DFT results

Compound  Case  Theory  Remark  Core-level C 1s binding energy (from the vacuum level of the adsorbate-free surface, calibrated to one measured line) [eV]
OH-terminated α-cristobalite SiO2(101) bearing 4.9 single Si–OH groups per square nanometer  C atom (in C12H29O4Zr; bonded to 3 H and C; one of 8 alike) of reacted Zr(OiPr)4 (turned into C12H29O4Zr (with H from the slab, on O)), adsorption density 0.61 nm⁻²  r2SCAN ΔSCF on r2SCAN+rVV10 geometries  its lab check passed, but had no case like this; other products may be lower  289.79